Compound & Space group & Theory & Mean atomic volume [Å³ per atom] \\
\hline
PtAu & P4/mmm, #123 & MACE-MPA-0 (machine-learned potential) & 16.7 \\